Formula	System	Method	Remark	Mole fraction at the temperature giving a vapor pressure of 1 Torr
gaseous InC9H23N2O in the saturated vapor over solid In2(C7H17N2O)2(Me)4 (C7H17N2O has SMILES CN(C)CC([O-])CN(C)C)	molecular crystal, space group P-1, 1 formula unit per primitive cell, an ordered model of a disordered crystal	PBE0-D4//rev-vdW-DF2	the same calculation in rev-vdW-DF2 missed its lab check on differences between like compounds; melting and decomposition are ignored; this method overstates metal-organics' vapor pressures, on average over tenfold; a very soft mode may overstate the entropy and pressure	0.0015
gaseous In2(C4H7O3)2(Me)4 in the saturated vapor over solid In2(C4H7O3)2(Me)4 (C4H7O3 has SMILES COC(=O)C(C)[O-])	molecular crystal, space group P1, 1 formula unit per primitive cell	r2SCAN+rVV10//rev-vdW-DF2	the same calculation in rev-vdW-DF2 missed its lab check on differences between like compounds; melting and decomposition are ignored; a very soft mode may overstate the entropy and pressure	1
gaseous Pt2(CO)2Cl4 in the saturated vapor over solid Pt2(CO)2Cl4	molecular crystal, space group P42/m, 2 formula units per primitive cell	rev-vdW-DF2	this method missed its lab check on differences between like compounds; melting and decomposition are ignored; this method overstates metal-organics' vapor pressures, on average over tenfold; this functional's sublimation energies depend on the pseudopotentials	1
gaseous Ag2(C10H19N2)2 in the saturated vapor over solid Ag2(C10H19N2)2 (C10H19N2 has SMILES CC(C)(C)N=C1CCC(C)(C)[N-]1)	molecular crystal, space group P21/c, 2 formula units per primitive cell	r2SCAN-D4//rev-vdW-DF2	the same calculation in rev-vdW-DF2 missed its lab check on differences between like compounds; melting and decomposition are ignored; this method overstates metal-organics' vapor pressures, on average over tenfold; a very soft mode may overstate the entropy and pressure	1
gaseous CdC13H31NP2Se2 in the saturated vapor over solid Cd2(C12H28NP2Se2)2(Me)2 (C12H28NP2Se2 has SMILES CC(C)P(=[Se])(N=P([Se-])(C(C)C)C(C)C)C(C)C)	molecular crystal, space group P-1, 1 formula unit per primitive cell	r2SCAN-D4//rev-vdW-DF2	the same calculation in rev-vdW-DF2 missed its lab check on differences between like compounds; melting and decomposition are ignored; this method overstates metal-organics' vapor pressures, on average over tenfold	1
gaseous La2(OtBu)2(C5H5)4 in the saturated vapor over solid La2(OtBu)2(C5H5)4	molecular crystal, space group P21/c, 2 formula units per primitive cell, hypothetical packing copied from the Er analogue	PBE0-D4//rev-vdW-DF2	the same calculation in rev-vdW-DF2 missed its lab check on differences between like compounds; melting and decomposition are ignored; this method overstates metal-organics' vapor pressures, on average over tenfold; a very soft mode may overstate the entropy and pressure	0.98
gaseous CuC10H21N2 in the saturated vapor over solid Cu2(C10H21N2)2 (C10H21N2 has SMILES CCC(C)N=C(C)[N-]C(C)CC)	molecular crystal, space group C2/c, 2 formula units per primitive cell, an ordered model of a disordered crystal	PBE0-D4//rev-vdW-DF2	the same calculation in rev-vdW-DF2 missed its lab check on differences between like compounds; melting and decomposition are ignored; this method overstates metal-organics' vapor pressures, on average over tenfold; the crystal's structure is less sure, from a coarse mesh; a very soft mode may overstate the entropy and pressure	1.1e-21